First-principles data

When As1 Cd2 F2 Sb1 Sr2 [P4mm, tetragonal] is calculated with derived from HSE06 and from an estimate of the branch point (r²SCAN+rVV10), the shifted height of the branch point above the valence-band top is -0.25 eV. We ran derived from HSE06 and from an estimate of the branch point (r²SCAN+rVV10) on Cd2 F4 Sb2 Sr3 [I4/mmm, tetragonal] and found that its shifted height of the branch point above the valence-band top is -0.63 eV. When Be1 F8 In4 Tl2 [P4̄n2, tetragonal] is calculated with derived from HSE06 and from an estimate of the branch point (r²SCAN+rVV10), the shifted height of the branch point above the valence-band top is 0.26 eV.